First-principles data

europium silver antimonide (EuAgSb) in No. 194 by DFT (r2SCAN) => total magnetic moment per atom 2.3 μ_B/atom
ReI2Cl2 in No. 43 by r²SCAN+rVV10 => volume per atom 30 A^3/atom